Simulation summary

According to SevenNet-l3i5 (machine-learned potential), Zr2N2O(100) (space group I4/mmm, no. 139) (12.0 Å film) has a surface energy σ of 0.89 J m⁻².

At the MACE-MPA-0 (machine-learned potential) level, Ti2Co2Al(100) (space group P4/mbm, no. 127) (13.5 Å film) shows a surface energy σ of 2.21 J m⁻².

At the DFT-r2SCAN level, the (11-20) surface of SrCu (space group R-3m) (8.5 Å film) shows a surface energy σ of 0.65 J m⁻².

According to mBEEF, BaPdSbO6(11-20) (space group P312, no. 149) (10.5 Å film) (remark: doubtful: it includes the strain energy of another functional's geometry) has a surface energy σ of 1.01 J m⁻².

At the HSE12s level, the (100) surface of HfTaC2 (space group P4/nmm) (4.8 Å film) (remark: doubtful: it includes the strain energy of another functional's geometry) shows a surface energy σ of 3.98 J m⁻².

According to HSE12, stannite-type Cu2HgGeS4(100) (8.2 Å film) (remark: doubtful: it includes the strain energy of another functional's geometry) has a surface energy σ of 0.95 J m⁻².

According to DFT-HSE06, RaAs2O6(11-20) (space group P-31m, no. 162) (9.9 Å film) has a surface energy σ of 0.56 J m⁻².

According to PET-OMat-S (machine-learned potential), La2PdAs(001) (space group Cmcm, no. 63) (6.5 Å film) has a surface energy σ of 0.97 J m⁻².